Compound  Symmetry  Functional  Remark  Bulk modulus [GPa]
Pb3C2Ge  I-4m2  DFT (LDA)  -  77
PbSi5C3Ge3  P3m1  SevenNet-0 (machine-learned potential)  doubtful: it relaxed to a cell whose proportions differ from the given one's by over 8%  79